Simulation summary

formula & symmetry & method & result \\
\hline
Ca$_{2}$(O$_{2}$)F$_{5}$ & Cmmm & r²SCAN & net magnetization 0.084 T \\
Cs$_{3}$NaCa$_{2}$F$_{9}$ (cesium sodium calcium fluoride) & P-3m1 & r²SCAN & net magnetization 0.042 T; spin polarization ratio at the Fermi level -100 % \\